Computed values

DFT-PBE predicts that the (10-10) surface of In3Al3P3Sb2As [P31m] (6.3 Å film) has an average nearest-neighbour interatomic distance of 2.498 angstrom, a slab thickness d between the centres of the outermost atoms of 5.197 angstrom and a closest atom–atom distance of 2.347 angstrom.
DFT-PBEsol gives the (100) surface of In3P2Sb [I-4m2] (8.6 Å thick film) an average nearest-neighbour interatomic distance of 2.580 angstrom, a slab thickness d between the centres of the outermost atoms of 7.163 angstrom and a closest atom–atom distance of 2.511 angstrom.
DFT-PBE predicts that the (100) surface of Mg5SSe3Te [Imm2] (4.3 Å thick film) has an average nearest-neighbour interatomic distance of 2.492 angstrom, a slab thickness d between the centres of the outermost atoms of 3.726 angstrom and a closest atom–atom distance of 2.378 angstrom.
DFT-PBE gives the (110) surface of CoPt2Ni [Pmmm] (6.5 Å thick film) an average nearest-neighbour interatomic distance of 2.604 angstrom, a slab thickness d between the centres of the outermost atoms of 4.324 angstrom and a closest atom–atom distance of 2.591 angstrom.
DFT-PBEsol predicts that the (001) surface of ZrSi2 [Fddd] (6.7 Å film) has an average nearest-neighbour interatomic distance of 2.573 angstrom, a slab thickness d between the centres of the outermost atoms of 4.511 angstrom and a closest atom–atom distance of 2.505 angstrom.
DFT-PBE gives the (100) surface of MoPt2-type VPt2 (9.6 Å thick film) an average nearest-neighbour interatomic distance of 2.573 angstrom, a slab thickness d between the centres of the outermost atoms of 8.073 angstrom and a closest atom–atom distance of 2.414 angstrom.
DFT-PBEsol gives the (010) surface of PdNiSi2 [Pmc21] (11.7 Å film) an average nearest-neighbour interatomic distance of 2.325 angstrom, a slab thickness d between the centres of the outermost atoms of 10.50 angstrom and a closest atom–atom distance of 2.283 angstrom.
DFT-PBE gives the (100) surface of CoNi2Si6 [I4/mmm] (5.7 Å thick film) an average nearest-neighbour interatomic distance of 2.321 angstrom, a slab thickness d between the centres of the outermost atoms of 3.958 angstrom and a closest atom–atom distance of 2.283 angstrom.